LaMn₄Al₈ (I4/mmm) was studied in DFT-LDA, where its total magnetic moment per atom equals 0.7 Bohr magnetons per atom. Within SCAN, VGe₃ (Pm3̄n) (uniaxial strain ∥ [111]: +2.4%) is found to have a total magnetic moment per atom of 0.5 Bohr magnetons per atom. Mn₄FeNiB₄ (C2/m) was studied in revPBE, where its total magnetic moment per atom equals 1.0 Bohr magnetons per atom. Within GGA-PBEsol, CrMnO₄ (Cmmm) (uniaxial strain ∥ [100]: -1.5%) is found to have a total magnetic moment per atom of 0.2 Bohr magnetons per atom. Experiment gives unstrained Mn0.5Cr0.5O2 (alloy, orthorhombically distorted rutile, CaCl2 type, Pnnm) a saturation moment per atom of 0.107 μB.